Simulation summary

With ωB97M-V/SMD//B3LYP-D4 with no outer waters, we obtain for [Co(CN)(H2O)5]+ in aqueous media (octahedral, quartet, ligand bound by 1 C; ligand, in any protonation state: cyanide) a Co–ligand Wiberg bond order (C donor) of 0.38, a smallest Wiberg bond order among the Co–OH2 bonds of 0.13 and a WBI_max(Co–OH₂) of 0.15.